Calculated properties

Q: What does PBEsol give for Ga₂B₅As₂Sb₅ [R3m]?
A: The minimum optical phonon frequency ω_min at the Γ point (imaginary modes negative) is 30.82 cm-1.

Q: What does PBEsol give for RbKLi2Se2 [P4mm] (+3% biaxial strain in the (110) plane, other dimensions held)?
A: The minimum optical phonon frequency ω_min at the Γ point (imaginary modes negative) is 68.71 cm-1, the orientationally averaged electronic relative permittivity εr,∞ is 4.123 and the static refractive index n(0) averaged over directions is 2.030.